Simulation summary

According to r²SCAN+U, tetragonal ZnNiGeO4 (space group P4_122) has a V/N of 10 Å^3/atom.